intermetallic NbPdGa (I4mm) by RPA@r²SCAN → formation energy per atom -0.50 eV atom⁻¹
barium silver silicide (BaAgSi) (P6_3/mmc) by PBEsol → formation energy per atom -0.32 eV atom⁻¹